Calculated properties

PBEsol predicts that Ni2In-type CaH$_2$ (unrelaxed symmetry: Cmcm) has an E$_f$ of -0.6 eV atom⁻¹. Experiment gives CaH2 (orthorhombic, Pnma) a formation enthalpy of -188.7 kJ/mol, or -0.6519 eV/atom (298 K). PET-OMAD-S (machine-learned potential) predicts that Ag$_2$Sc$_2$Te$_3$Se in Pc has a G$_{Hill}$ of 4.81 GPa, an E$_{VRH}$ of 13.80 GPa, an isotropic Poisson ratio (VRH) of 0.433, a polycrystalline P-wave velocity of 2.820 km/s, a speed of sound (shear waves, polycrystal) of 0.967 km/s and a θ$_D$^el of 104.3 K. r2SCAN+D3(BJ) gives TiMoS$_4$ in P-6m2 ((0001) biaxial strain, ε = +1%) a cell volume per atom of 19 Å^3/atom. PET-OMat-S (machine-learned potential) gives TaSiC$_2$ in P3m1 an E$_f$ of 0.0 eV atom⁻¹. vdW-DF predicts that Co$_2$NiCu$_2$Al$_5$ in Cm has a calculated band gap E$_g$ of 0.0 eV. r2SCAN gives Pb$_2$SnTi$_3$O$_9$ in Cmmm (remark: doubtful) an electron band mass of 0.71 m0. r2SCAN50 predicts that ScInAl2N4 in Cmmm (at 6 GPa) has a calculated direct band gap of 6.930 eV. rev-vdW-DF2 gives OsP6O12 in R-3 a cell volume per atom of 14 Å^3/atom. evGW0@r2SCAN predicts that SrCu$_6$F$_8$ in R-3 ((0001) biaxial strain, ε = +2.25%) has a calculated band gap E$_g$ of 1.9 eV. PBEsol predicts that CsPH in C2/m has a hole effective mass (harmonic mean over directions) of 0.504 m0, a G$_{Hill}$ of 6.47 GPa, an E$_{VRH}$ of 16.53 GPa, an isotropic Poisson ratio (VRH) of 0.277 and a polycrystalline P-wave velocity of 2.428 km/s. HSE06 gives Ta$_5$RuGe$_2$ in P-4m2 an E$_f$ of -0.4 eV atom⁻¹. LDA gives CoPtRh$_3$Al$_3$ in P4mm an E$_f$ of -0.7 eV atom⁻¹.